Simulation summary

monoclinic CrS was studied in r²SCAN, where its conduction-band density of states effective mass equals 0.79 m_0, its minimum directional electron effective mass equals 0.24 m_0, its effective electron mass m<sub>n</sub>* in the direction of largest mass equals 1.12 m_0, its splitting between the lowest and next conduction bands at the conduction band minimum equals 0.68 eV, its valence-band DOS effective mass equals 3.31 m_0 and its lowest hole effective mass in any crystal direction equals 0.64 m_0.
ilmenite-type ZnGeO3 in R-3 was studied in r²SCAN, where its conduction-band density of states effective mass equals 0.26 m_0, its minimum directional electron effective mass equals 0.26 m_0, its effective electron mass m<sub>n</sub>* in the direction of largest mass equals 0.27 m_0, its splitting between the lowest and next conduction bands at the conduction band minimum equals 3.75 eV, its valence-band DOS effective mass equals 10.90 m_0 and its lowest hole effective mass in any crystal direction equals 1.82 m_0.
In the lab, SiC (P63mc) shows an electron mass of 0.61 m_e (6H) and a hole mass of 1 m_e (6H, single overall value). Within r2SCAN+rVV10, 6H-SiC in P6<sub>3</sub>mc is found to have a conduction-band density of states effective mass of 1.87 m_0, a minimum directional electron effective mass of 0.36 m_0, an effective electron mass m<sub>n</sub>* in the direction of largest mass of 2.01 m_0, a splitting between the lowest and next conduction bands at the conduction band minimum of 0.22 eV, a valence-band DOS effective mass of 2.34 m_0 and a lowest hole effective mass in any crystal direction of 1.16 m_0.
Within r2SCAN+rVV10, In<sub>2</sub>MgSe<sub>2</sub>S<sub>2</sub> in R-3m is found to have a conduction-band density of states effective mass of 0.17 m_0, a minimum directional electron effective mass of 0.16 m_0, an effective electron mass m<sub>n</sub>* in the direction of largest mass of 0.23 m_0, a splitting between the lowest and next conduction bands at the conduction band minimum of 1.16 eV, a valence-band DOS effective mass of 8.13 m_0 and a lowest hole effective mass in any crystal direction of 1.88 m_0.
Within r2SCAN+U+rVV10, CrOCl in Pmmn is found to have a conduction-band density of states effective mass of 2.20 m_0, a minimum energy separation to the next conduction band for states near the CBM of 0.16 eV, a minimum directional electron effective mass of 1.19 m_0, an effective electron mass m<sub>n</sub>* in the direction of largest mass of 7.90 m_0, a splitting between the lowest and next conduction bands at the conduction band minimum of 0.41 eV and a valence-band DOS effective mass of 0.94 m_0.
Mg<sub>5</sub>SrSbAs<sub>3</sub> in P3m1 was studied in r2SCAN+rVV10, where its conduction-band density of states effective mass equals 1.88 m_0, its minimum directional electron effective mass equals 0.30 m_0, its effective electron mass m<sub>n</sub>* in the direction of largest mass equals 4.76 m_0, its splitting between the lowest and next conduction bands at the conduction band minimum equals 0.36 eV, its valence-band DOS effective mass equals 1.97 m_0 and its lowest hole effective mass in any crystal direction equals 0.64 m_0.
BiBa<sub>2</sub>I in R-3m was studied in r2SCAN+rVV10, where its conduction-band density of states effective mass equals 0.98 m_0, its minimum directional electron effective mass equals 0.37 m_0, its effective electron mass m<sub>n</sub>* in the direction of largest mass equals 0.41 m_0, its splitting between the lowest and next conduction bands at the conduction band minimum equals 1.96 eV, its valence-band DOS effective mass equals 3.72 m_0 and its lowest hole effective mass in any crystal direction equals 1.62 m_0.
Within r2SCAN+rVV10, FeGa3As4 in P-4m2 is found to have a conduction-band density of states effective mass of 2.15 m_0, a minimum directional electron effective mass of 0.88 m_0, an effective electron mass m<sub>n</sub>* in the direction of largest mass of 2.11 m_0, a splitting between the lowest and next conduction bands at the conduction band minimum of 0.07 eV, a valence-band DOS effective mass of 2.39 m_0 and a lowest hole effective mass in any crystal direction of 1.04 m_0.
Mg<sub>3</sub>GeSe<sub>4</sub> in R3m was studied in r2SCAN+rVV10, where its conduction-band density of states effective mass equals 0.68 m_0, its minimum directional electron effective mass equals 0.21 m_0, its effective electron mass m<sub>n</sub>* in the direction of largest mass equals 0.24 m_0, its splitting between the lowest and next conduction bands at the conduction band minimum equals 0.04 eV, its valence-band DOS effective mass equals 0.04 m_0 and its lowest hole effective mass in any crystal direction equals 0.04 m_0.
Within r2SCAN+rVV10, ZrThN<sub>2</sub>I<sub>2</sub> in Pmmn is found to have a conduction-band density of states effective mass of 0.75 m_0, a minimum directional electron effective mass of 0.27 m_0, a splitting between the lowest and next conduction bands at the conduction band minimum of 1.71 eV, a valence-band DOS effective mass of 4.08 m_0, a lowest hole effective mass in any crystal direction of 0.72 m_0 and a separation ΔE between the top valence band and the next lower band at the hole band edge of 0.92 eV.
Within r2SCAN+rVV10, HfMgTl<sub>2</sub>Se<sub>4</sub> in C2/c is found to have a conduction-band density of states effective mass of 1.37 m_0, a minimum directional electron effective mass of 0.70 m_0, an effective electron mass m<sub>n</sub>* in the direction of largest mass of 1.14 m_0, a splitting between the lowest and next conduction bands at the conduction band minimum of 0.39 eV, a valence-band DOS effective mass of 0.34 m_0 and a lowest hole effective mass in any crystal direction of 0.13 m_0.
Within r2SCAN+D4, GeBr2 in P-3m1 is found to have a conduction-band density of states effective mass of 0.50 m_0, a minimum energy separation to the next conduction band for states near the CBM of 1.04 eV, a minimum directional electron effective mass of 0.30 m_0, an effective electron mass m<sub>n</sub>* in the direction of largest mass of 1.67 m_0, a splitting between the lowest and next conduction bands at the conduction band minimum of 1.13 eV and a valence-band DOS effective mass of 7.35 m_0.